Computed values

DFT-r2SCAN gives interstitial oxygen at the C54 TiSi$_{2}$(311)/Si(111) interface (incorporated dose: 1.3x10^14 at/cm2) (remark: an idealized interface; this method failed its lab check) an electron barrier of 0.23 eV and a hole barrier of 0.55 eV.

r2SCAN+rVV10 with HSE06 band edges gives P-3m1 Ta$_{2}$C(0001)/R3m InSe(0001) (remark: this method failed a lab check: a barrier's change between two metals on one substrate) an electron barrier of 0.57 eV and a hole barrier of 0.55 eV.